Crystal  Space group  Theory  Remark  Energy of mixing from RbIn2ClBr2 and RbIn2IBr2 in the I4/mmm structure [meV/atom]
orthorhombic ordered RbIn₂I₀.₅Cl₀.₅Br₂  Cmmm, orthorhombic  DFT-PBEsol  doubtful: the cell and its end members may not have kept one structure  7.491